Calculated properties

## Bi1 K1 Zn1 in P4/nmm, neutral Zn_Bi, 24-atom supercell, referenced to the pure elements
LDA results
remark: doubtful: it includes the strain energy of another functional's geometry
energy of formation: 1.37 eV

## Au3 Bi1 In2(010) surface in C2/m, 10.8 Å thick layer
PBEsol+D3(BJ) results
density of states within about 0.2 eV of the Fermi energy: 0.356 states/eV per atom

## pyrite-type IrO2(110) surface, 5.2 Å thick layer
r2SCAN results
⟨d_NN⟩: 1.921 angstrom
film thickness t from the outermost nuclear positions: 4.716 angstrom
shortest interatomic distance: 1.849 angstrom

## Cd1 Ga4 Mg1 O8 in F-43m, neutral V_O (next to 1 Cd and 3 Ga), 28-atom supercell, referenced to the pure elements
PBE results
energy of formation: 3.52 eV

## InGaN2, (11-20) film, about 8 Å thick (on the ordered crystal's own axes)
PW91 results
IP: 5.40 eV

## Ge3 Si8 Sn1 in P3m1, neutral Li_i, 36-atom supercell, referenced to the pure elements
PBEsol results
remark: doubtful: it includes the strain energy of another functional's geometry
energy of formation: 0.08 eV

## Mg1 O1 in Fm-3m
MACE-MPA-0 (machine-learned potential) results
highest Γ-point phonon frequency of the simulation cell: 502.9 cm⁻¹

## Al5 As3 P1 Sb1 in Cm, neutral Li_i, supercell of 30 atoms
PBE results
max. displacement of host atoms: 0.167 angstrom

## C2 Si1 Ti1 in P6_3mc
PBE results
direction-averaged hole mass m_h (harmonic mean): 0.622 m₀
Hill-averaged shear modulus G_H: 77.58 GPa
E_Hill: 203.2 GPa
single-crystal elastic constant C11: 331.1 GPa
single-crystal elastic constant C12: 111.9 GPa

## AlB2-type TiB2 in P6/mmm, neutral Ti vacancy, 24-atom cell, Ti-rich
vdW-DF-C09 results
remark: doubtful: it includes the strain energy of another functional's geometry
energy of formation: 6.05 eV

## C3 N1 Ti4 in R-3m, neutral V_N, 32-atom supercell, referenced to the pure elements
r2SCAN results
remark: doubtful: it includes the strain energy of another functional's geometry
energy of formation: 3.16 eV

## Se1 Zn1 in P4/nmm, ultrathin sheet, 4-layer slab
HSE06@PBE results
calculated minimum direct band gap: 2.652 eV
measured: bulk Se1 Zn1 (F-43m): band gap = 2.6 eV (0 K)

## In3ScAl2N6 in P31m, Sn substituting for In, 1 in 9
LDA results
remark: doubtful: it includes the strain energy of another functional's geometry
ΔE_sub: 0.88 eV

## Al3 As5 Ga2, film with its surfaces parallel to the (100) planes, film thickness ~8 Å, {110}-oriented with respect to the parent cubic axes, P in place of the outermost As
PBE0@PBE results
calculated minimum direct band gap: 2.577 eV

## In2 Se1 Te1 in R3m
r2SCAN+D3(BJ) results
lattice parameter a: 4.174 angstrom
lattice constant c: 25.95 angstrom
ρ: 5.551 g/cm³
⟨d_NN⟩: 2.742 angstrom
mean interlayer distance: 8.649 angstrom

## C2 Ta1 Zr1 in R-3m, neutral V_Zr, supercell of 28 atoms
r2SCAN results
density of states within about 0.4 eV of the Fermi energy: 0.196 states/eV per atom